First-principles data

RPBE//rev-vdW-DF2 run on reaction SiIN(CH3)2* → N(CH3)2* + SiI* on Si/Ti-terminated C54-TiSi2(131) (axes a < b < c) (remark: a bond is so stretched that an adsorbate may be little more than its pieces; the barrier may be far too high, as the path may not begin at the reactant's lowest pose) finished: activation barrier from the adsorbed reactant = 1.62 eV
r2SCAN+rVV10//rev-vdW-DF2 run on breakdown of BHOH already adsorbed on ruthenium (0001) into BH* and OH* (remark: the same calculation in rev-vdW-DF2 missed its lab check; a bond is so stretched that an adsorbate may be little more than its pieces) finished: activation barrier from the adsorbed reactant = 1.70 eV
RPBE//rev-vdW-DF2 run on reaction Rh(Cp)* → Rh* + (Cp)* on Rh(211) finished: activation barrier from the adsorbed reactant = 0.58 eV
rev-vdW-DF2 run on CHNH₂(ads) → NH₂(ads) + CH(ads) on Si-terminated t-MoSi₂(112) (remark: this method missed its lab check; the surface itself rearranges) finished: activation barrier from the adsorbed reactant = 0.66 eV